transition-state theory on RPBE with r²SCAN+rVV10's prefactor gives Ir/Nb(100) (single adatom) (remark: the same calculation in r2SCAN+rVV10 missed its lab check on barriers; the prefactor is assumed, and may be tenfold off) a rate per path of exchange with a surface atom (25 °C) of 8.1e-14 s⁻¹, a rate per path of exchange with a surface atom (100 °C) of 1.1e-08 s⁻¹, a rate per path of exchange with a surface atom (250 °C) of 0.0073 s⁻¹ and a rate per path of exchange with a surface atom (400 °C) of 13 s⁻¹.
transition-state theory on r²SCAN+rVV10 with RPBE's prefactor gives Hf/Ni(100) (single adatom) (remark: this method missed its lab check on barriers; the prefactor is assumed, and may be tenfold off) a rate per path of exchange with a surface atom (25 °C) of 1.1e-06 s⁻¹, a rate per path of exchange with a surface atom (100 °C) of 0.0050 s⁻¹, a rate per path of exchange with a surface atom (250 °C) of 74 s⁻¹ and a rate per path of exchange with a surface atom (400 °C) of 15000 s⁻¹.
transition-state theory on RPBE with PBEsol's prefactor gives Ge/Pd(100) (single adatom) (remark: the same calculation in r2SCAN+rVV10 missed its lab check on barriers; the program warned about an electronic state; the slab's magnetism may be an artefact; the prefactor is assumed, and may be tenfold off) a rate per path of exchange with a surface atom (25 °C) of 1100 s⁻¹, a rate per path of exchange with a surface atom (100 °C) of 99000 s⁻¹, a rate per path of exchange with a surface atom (250 °C) of 1.6e+07 s⁻¹ and a rate per path of exchange with a surface atom (400 °C) of 2.6e+08 s⁻¹.
transition-state theory on r²SCAN+rVV10 predicts that a single adatom of Mo on Al(111) with one quarter of its top-layer sites taken by Mg (remark: not checked against measurements; the adatom is metastable, as it's lower once it enters or rearranges the surface; a lower route may have been missed; functionals disagree on its spin; the added element's arrangement is assumed; the prefactor is assumed, and may be tenfold off) has a rate per path of exchange with a surface atom (25 °C) of 1200 s⁻¹, a rate per path of exchange with a surface atom (100 °C) of 96000 s⁻¹, a rate per path of exchange with a surface atom (250 °C) of 1.3e+07 s⁻¹ and a rate per path of exchange with a surface atom (400 °C) of 2.1e+08 s⁻¹.
transition-state theory on PBEsol predicts that In/Mo(100) (single adatom) (remark: the same calculation in r2SCAN+rVV10 missed its lab check on barriers; the prefactor is assumed, and may be tenfold off) has a rate per path of exchange with a surface atom (25 °C) of 1.5e-09 s⁻¹, a rate per path of exchange with a surface atom (100 °C) of 3e-05 s⁻¹, a rate per path of exchange with a surface atom (250 °C) of 2.4 s⁻¹ and a rate per path of exchange with a surface atom (400 °C) of 1200 s⁻¹.
transition-state theory on PBEsol predicts that an isolated Ni adatom on 2 ML of pseudomorphic Ni on Ru(0001) (remark: not checked against measurements; it's partly embedded in the top layer; the added element's arrangement is assumed; the prefactor is assumed, and may be tenfold off) has a rate per path of exchange with a surface atom (25 °C) of 1.2e+11 s⁻¹ and a rate per path of exchange with a surface atom (100 °C) of 3.4e+11 s⁻¹.
transition-state theory on PBEsol with r²SCAN+rVV10's prefactor predicts that a single adatom of Co on Cu(100) with one quarter of its top-layer sites taken by Ge (remark: not checked against measurements; the adatom is metastable, as it's lower once it enters or rearranges the surface; the added element's arrangement is assumed; the prefactor is assumed, and may be tenfold off) has a rate per path of exchange with a surface atom (25 °C) of 1.6e+09 s⁻¹, a rate per path of exchange with a surface atom (100 °C) of 7.8e+09 s⁻¹, a rate per path of exchange with a surface atom (250 °C) of 4.8e+10 s⁻¹ and a rate per path of exchange with a surface atom (400 °C) of 1.3e+11 s⁻¹.
transition-state theory on RPBE gives Au/Fe(100) (single adatom) (remark: the same calculation in r2SCAN+rVV10 missed its lab check on barriers; the prefactor is assumed, and may be tenfold off) a rate per path of exchange with a surface atom (25 °C) of 0.013 s⁻¹, a rate per path of exchange with a surface atom (100 °C) of 8.6 s⁻¹, a rate per path of exchange with a surface atom (250 °C) of 14000 s⁻¹ and a rate per path of exchange with a surface atom (400 °C) of 880000 s⁻¹.
transition-state theory on r²SCAN+rVV10 predicts that a single Pd adatom on Ag(100) (remark: this method missed its lab check on barriers; the prefactor is assumed, and may be tenfold off) has a rate per path of exchange with a surface atom (25 °C) of 160 s⁻¹, a rate per path of exchange with a surface atom (100 °C) of 18000 s⁻¹, a rate per path of exchange with a surface atom (250 °C) of 4.2e+06 s⁻¹ and a rate per path of exchange with a surface atom (400 °C) of 8.5e+07 s⁻¹.
transition-state theory on PBEsol with r²SCAN+rVV10's prefactor predicts that a single Al adatom on Ir(100) (remark: the same calculation in r2SCAN+rVV10 missed its lab check on barriers; the prefactor is assumed, and may be tenfold off) has a rate per path of exchange with a surface atom (25 °C) of 4.2e-16 s⁻¹, a rate per path of exchange with a surface atom (100 °C) of 2e-10 s⁻¹, a rate per path of exchange with a surface atom (250 °C) of 0.00062 s⁻¹ and a rate per path of exchange with a surface atom (400 °C) of 2.5 s⁻¹.
transition-state theory on RPBE with r²SCAN+rVV10's prefactor gives Mn/Au(111) (single adatom, 1.5% biaxial tensile strain) (remark: not checked against measurements; the prefactor is assumed, and may be tenfold off) a rate per path of exchange with a surface atom (25 °C) of 3.5e+08 s⁻¹, a rate per path of exchange with a surface atom (100 °C) of 2.1e+09 s⁻¹, a rate per path of exchange with a surface atom (250 °C) of 1.6e+10 s⁻¹ and a rate per path of exchange with a surface atom (400 °C) of 5.1e+10 s⁻¹.